Computed values

With HSE06 on r2SCAN geometries, we obtain for a Ga atom (bonded to 4 O; 3.73 Å from the defect) at interstitial H (charge -1; as a hydroxyl; nearest metals Ga at 2.4 Å, Ga at 2.5 Å, Zn at 2.5 Å, Ga at 2.8 Å and In at 2.8 Å) in a-InGaZnO4 (cooling rate 3 K/ps) (remark: such values missed their lab check; a learned potential made the glass; the structure isn't a minimum in HSE06; metals trap two of the electrons, and in HSE06 such forms are almost never as stable as charge +1; includes a lasting rearrangement of the glass) a quadrupole coupling C_Q of ⁷¹Ga of 11.0 MHz.
With scalar-relativistic CCSD(T), we obtain for an isolated pair of neutral Tc and Pd atoms (lowest electronic state found, head-on collision, by centre-of-mass energy) (remark: not checked against measurements) a distance of closest approach (at 30 eV) of 1.381 Å, a distance of closest approach (at 100 eV) of 1.136 Å, a distance of closest approach (at 300 eV) of 0.915 Å, a distance of closest approach (at 1000 eV) of 0.691 Å and a distance of closest approach (at 3000 eV) of 0.4912 Å.
With HSE06 on r2SCAN geometries, we obtain for an O atom (neighbours Ga at 1.86 Å (which has 3 O), Ga at 1.87 Å (4 O), Zn at 1.95 Å (5 O); 3.17 Å from the defect) at an O vacancy (charge +1; the missing O was bonded to 1 In, 1 Ga and 1 Zn; nearest metals Ga at 2.1 Å, In at 2.1 Å, Zn at 2.5 Å, Zn at 3.2 Å and Ga at 3.4 Å) in amorphous In-Ga-Zn-O (In:Ga:Zn = 1:3:6) (remark: a learned potential made the glass; this form is never the stable one in HSE06) a net s spin on the atom (in its PAW sphere) of 0.006 electrons and a net p spin on the atom (in its PAW sphere) of 0.030 electrons.
With PBEsol (partly with r2SCAN force constants) + T-matrix and Boltzmann transport, we obtain for Si_i in diamond-cubic germanium (#227) (+2 charge state, excluding phonon scattering by free carriers) (remark: the same calculation in r2SCAN missed its lab check on dopants that give free carriers; from a small supercell, whose images affect the defect strongly; the host's gap nearly or wholly closes in this functional) a lattice thermal conductivity at 300 K (1e17 defects/cm³) of 49.9 W/(m K), a lattice thermal conductivity at 300 K (1e18 defects/cm³) of 49.6 W/(m K), a lattice thermal conductivity at 300 K (1e19 defects/cm³) of 47.2 W/(m K), a lattice thermal conductivity at 300 K (1e20 defects/cm³) of 36.6 W/(m K) and a lattice thermal conductivity at 300 K (1e21 defects/cm³) of 20.8 W/(m K).
Calculations on epitaxial Ru strained to the in-plane lattice of Rh(111) (2 atomic layers thick) with r2SCAN+rVV10 (remark: the slab's magnetism may be an artefact) yield a work function of 5.13 eV, a shortest distance from the first layer to substrate Rh of 2.66 Å, a Bader charge per atom of the first layer of 0.12 e, a magnitude of the top layer's Hirshfeld spin moment per atom of 0.01 μB and a top layer's d-band centre relative to the Fermi level of -1.72 eV.
Calculations on gaseous SiH3(SMe) (name: (methanethiolato)silane) with r2SCAN-D4//ωB97X-D3(BJ) (remark: not checked against measurements) yield a vertical ionization energy of 9.04 eV and an adiabatic ionization energy of 8.79 eV.
Calculations on gaseous CoBr(CO)3 (name: bromotricarbonylcobalt) with r2SCAN-D4//ωB97X-D3(BJ) (remark: not checked against measurements; a ground state's spin is unsure) yield a vertical ionization energy of 9.05 eV, an adiabatic ionization energy of 8.68 eV and an adiabatic electron affinity of 2.48 eV.
With r2SCAN + Landauer transport, we obtain for Cu substituting for Al at the Σ3 (111)[1-10] symmetric tilt grain boundary in CsCl-type RuAl (1.62 solute atoms per nm²) (remark: this method missed its lab check on pure metals' clean boundaries; may not be converged) a specific resistance added to the clean boundary's of -0.12 fΩ m², a specific resistance of 1.39 fΩ m², a mean electron reflection probability of 65.8 % and a Landauer conductance per area of 0.4747 ×10¹⁵ S/m².
With ωB97X-D3(BJ), we obtain for gaseous SnF3Cl⁻ (doublet, anion of: chlorotrifluorotin) a largest F-Sn-F angle of 99 degrees.
With r2SCAN+rVV10, we obtain for a top Al atom (originally bonded to 3 O and 3 F) carrying 2 acac (the surface has 2 F fewer) on fluorinated (0001)-oriented alpha-phase Al2O3, fluorine areal density 15.3×10¹⁴ cm⁻² (1.37 nm² slab cell) (remark: a state may be metastable) a Bader charge of the Al atom of 2.61 e, a total Bader charge of the ligands of -1.66 e, an outward displacement of the Al atom of 2.77 Å, a length of the Al atom's shortest bond to the surface of 1.76 Å and a number of the Al atom's remaining bonds to the surface of 1.
With r2SCAN ΔSCF, we obtain for an In atom (with a share of the trapped electrons; neighbours O at 2.15, 2.20 and 2.36 Å; nearest metal Ga at 2.71 Å; 1.49 Å from the defect) at an O vacancy (charge 0; the missing O was bonded to 1 In and 2 Ga; nearest metals In at 1.5 Å, Ga at 1.7 Å, Ga at 2.8 Å, Zn at 3.2 Å and Zn at 3.3 Å) in amorphous In-Ga-Zn oxide (In:Ga:Zn = 2:1:1) (remark: not checked against measurements; a learned potential made the glass) a core-level In 3d binding-energy shift (relative to its element's mean in the defect-free film) of -0.11 eV.
With HSE06-D3(BJ)//r2SCAN+rVV10, we obtain for the reaction O-H* + HfCl4 → O-HfCl3* + HCl at a full inhibitor layer of benzenethiol (bound by PhSH + OH* → C6H5S* + H2O; 4.2 per nm²), less one molecule per cell, on amorphous HfO2 with 6.7×10¹⁴ OH/cm² (in-plane cell area 1.19 nm²) (remark: not checked against measurements; one patch of a glass that a learned potential made) a reaction energy (from the separated reactants to the separated products) of 0.47 eV.
Calculations on the gas-phase electron-impact dissociative ionization e + IrO2Cl → IrOCl⁺ + O + 2e with PBE0-D3(BJ)//ωB97X-D3(BJ) (remark: not checked against measurements) yield a thermochemical threshold energy at 0 K of 14.74 eV.
With r2SCAN, we obtain for O2 as a molecular interstitial in an amorphous oxide with cation composition In:Zn = 1:2 (at a site beside a void where it rests at charge 0 as a triplet O2 molecule, with O bonded to In at 2.52 Å, In at 2.55 Å, and O bonded to Zn at 2.49 Å) (remark: a learned potential made the glass; not checked against measurements, and a related check on crystals missed; one site in one model; includes a lasting rearrangement of the glass) a transition level below conduction band (0/-2) of 0.45 eV and a transition level below conduction band (-1/-2) of 0.43 eV.
With RPBE on r2SCAN geometries, we obtain for vacancy-mediated migration of molybdenum in dititanium nitride (#136) (occupying the Ti lattice site, associated with a missing Ti atom) (remark: the same calculation in r2SCAN missed its lab check) an activation energy of diffusion at a fixed vacancy concentration of 2.84 eV.
Calculations on interstitial hydrogen in amorphous indium gallium zinc oxide (In:Ga:Zn = 3:1:2) (168-atom model no. 1, EF = E_CBM, chemical potential from ½H2) with HSE06 (relaxed in HSE06) (remark: a learned potential made the glass; not checked against measurements) yield a formation energy at the most stable site (charge +1) of -1.31 eV, a formation energy at the most stable site (charge -1, counting only the hydride at -1) of 0.86 eV and a formation energy at the most stable site (charge -1, as a hydroxyl beside two trapped electrons) of 0.60 eV.
Calculations on gaseous La(OH)2 (name: dihydroxolanthanum) with r2SCAN-D4//ωB97X-D3(BJ) (remark: not checked against measurements) yield a vertical ionization energy of 5.09 eV, an adiabatic ionization energy of 4.94 eV, a vertical electron affinity of 0.41 eV, an adiabatic electron affinity of 0.39 eV and an anion vertical detachment energy of 0.45 eV.
With ωB97X-V, we obtain for the transition state of the gas-phase ligand exchange RuCl4 + SiH3N(CH3)2 → Ru(N(CH3)2)Cl3 + SiH3Cl (along the singlet reaction coordinate) a Si-Cl distance (forming bond) of 2.31 Å and a Si-Cl Mayer bond order (forming bond) of 0.67.
With B2GP-PLYP-D3(BJ)//ωB97X-D3(BJ), we obtain for gaseous CH2CN (name: cyanomethyl radical) (remark: not checked against measurements) a vertical ionization energy of 10.19 eV, a vertical electron affinity of 1.48 eV and an anion vertical detachment energy of 1.61 eV.
With r2SCAN, we obtain for an ordered alloy formed by replacing 1 out of every 8 Al atoms with In in aluminium nitride (#186) (wurtzite, charge-neutral Al7InN8 supercell, space group P3m1, (10-10)[-12-10] shear, other stress components relaxed) a volume change (at 1.4% shear strain) of 0.0 %, a volume change (at 3.5% shear strain) of 0.0 %, a volume change (at 7% shear strain) of -0.1 %, a volume change (at 10.5% shear strain) of -0.4 %, a volume change (at 14% shear strain) of -0.7 % and a volume change (at 17.5% shear strain) of -1.2 %.
With ωB97M-V//ωB97X-D3(BJ), we obtain for the gas-phase dissociation RhCp(CO)(py)⁺ → RhCp(py) + CO⁺ (py: pyridine) (remark: not checked against measurements) a dissociation energy at 0 K of 9.53 eV.
Calculations on the (Al_Si–Zn_Si) defect complex in diamond cubic elemental silicon (#227) (charge 0, spin 1/2, about Cs symmetry, nucleus: Si with 4 Si at 2.35 to 2.36 Å, 2.35 Å from the atom with the most spin, mean of 2 alike) with r2SCAN on HSE06 geometries (remark: the cell is far too small for this state; the isotropic part lacks core polarization) yield an isotropic ²⁹Si hyperfine coupling a of -3.44 MHz and an axial ²⁹Si hyperfine coupling b (A∥ = a + 2b) of -3.34 MHz.
With ωB97X-D3(BJ), we obtain for gaseous SbH2(NMe2)⁺ (doublet, cation of: (dimethylamido)dihydridoantimony) a Sb-H distance (center to ligand) of 1.695 Å, a Sb-N distance of 2.113 Å, a H-Sb-H angle of 94 degrees and a H-Sb-N angle of 90 degrees.
With LDA, we obtain for Pca2₁ Hf0.5Zr0.5O2 with 6.25% Sc on cation sites, compensated by vacancies on 1.56% of O sites ((111) thin film, in-plane biaxial strain +1%, one Hf15Zr15Sc2O63 quasirandom supercell, homogeneous ferroelectric switching with the path passing through the tetragonal polymorph) (remark: the same calculation in r2SCAN+rVV10 missed its lab check; real films switch at far lower fields) an intrinsic coercive field from the path's steepest slope (forward) of 10.4 MV/cm and an intrinsic coercive field from the path's steepest slope (backward) of 10.2 MV/cm.
With a collision-limit estimate on r2SCAN-D4//PBE0-D3(BJ), we obtain for the gas-phase reaction [Sr(NEtMe)2]2 → 2 Sr(NEtMe)2 (remark: not checked against measurements) a log10 of an upper bound on the high-pressure rate constant in s⁻¹ (200 °C) of -6.4, a log10 of an upper bound on the high-pressure rate constant in s⁻¹ (300 °C) of -1.9 and a log10 of an upper bound on the high-pressure rate constant in s⁻¹ (400 °C) of 1.2.
Calculations on a surface Ni atom (bonded to 4 Si, and to Ga of the adsorbate; 0.1 Å above the adsorbate-free surface's top heavy atom) beside reacted GaEt3 (split into C2H5Ga (on Ni) and 2 × C2H5 (on Si)) on clean (010) face of orthorhombic NiSi (Pnma, shortest axis b) (at a coverage of 0.89/nm²) with RPBE ΔSCF on r2SCAN+rVV10 geometries (remark: its lab check passed, but had no case like this; the thin slab distorts; the surface is metastable, as it has a lower form; its calibration, in a metal, may not carry over; other products may be lower) yield a core-level Ni 2p3/2 binding energy (from the Fermi level, calibrated to one measured line) of 853.26 eV.
Calculations on a surface Co atom (bonded to 9 Co, and to C and O of the adsorbate; 0.1 Å above the adsorbate-free surface's top heavy atom) beside intact adsorbed MeCHO on bare Co(0001) surface (at a coverage of 1.19/nm²) with r2SCAN ΔSCF on r2SCAN+rVV10 geometries (remark: its calibration, in a metal, may not carry over; about the mean of a spin-split line) yield a core-level Co 2p3/2 binding energy (from the Fermi level, calibrated to one measured line) of 778.42 eV.
Calculations on Ta in place of one Pd atom in the top plane of the Pd(111) surface with rev-vdW-DF2 (remark: this method missed its lab check on pure metals) yield a substitution energy (Ta taken from solid Ta, Pd returned to solid Pd) of -2.29 eV and a segregation energy (from the like site 4.5 Å deep, negative if this site is favored) of 0.87 eV.
With r2SCAN, we obtain for an In atom (bonded to 6 O; to 5 O without the defect; 2.89 Å from the defect) at interstitial H (charge -1; as a hydroxyl; nearest metals Ga at 2.5 Å, Ga at 2.6 Å, Ga at 2.6 Å, In at 2.9 Å and In at 2.9 Å) in amorphous In-Ga-Zn oxide (In:Ga:Zn = 2:3:1) (remark: such values missed their lab check, which had only other elements; a learned potential made the glass; it may ionize in a larger cell; metals trap two of the electrons, and in HSE06 such forms are almost never as stable as charge +1) a quadrupole coupling C_Q of ¹¹⁵In of 123 MHz and a field-gradient asymmetry η of 0.64.
Calculations on a Zn atom (bonded to 3 O; to 4 O without the defect; 1.53 Å from the defect) at an O vacancy (charge 0; the missing O was bonded to 1 In, 1 Ga and 1 Zn; nearest metals Zn at 1.5 Å, Ga at 1.7 Å, In at 2.7 Å, Zn at 3.2 Å and Zn at 3.4 Å) in amorphous In-Ga-Zn-O (In:Ga:Zn = 5:1:6) with r2SCAN (remark: such values missed their lab check; a learned potential made the glass; it may ionize in a larger cell) yield a quadrupole coupling C_Q of ⁶⁷Zn of 19.6 MHz and a field-gradient asymmetry η of 0.28.
With PBEsol, we obtain for wurtzite AlN with Ga on 12.5% of the cation sites and Lu on 12.5% of the cation sites (stress-free, one quasi-random Al36Ga6Lu6N48 cell) (remark: not checked against measurements) a lattice constant a of 3.194 Å and a lattice constant c of 5.076 Å.
Calculations on an O atom (bonded to 2 In and 2 Zn; 3.36 Å from the defect) at an O vacancy holding one H (charge +1; as H on metal; the missing O was bonded to 3 In and 1 Zn; nearest metals Zn at 1.8 Å, In at 2.1 Å, In at 2.3 Å, In at 2.6 Å and In at 3.4 Å) in non-crystalline In-Zn oxide of metal composition In:Zn = 2:1 with r2SCAN (remark: not checked against measurements; a learned potential made the glass; without the cell's charged background, about 0.2 eV higher per unit of positive charge; with the core hole its sign may differ) yield an initial-state O 1s binding-energy shift (relative to its element's mean in the defect-free film) of 0.02 eV and an initial-state O 1s binding-energy shift (relative to the same atom without the defect) of -0.05 eV.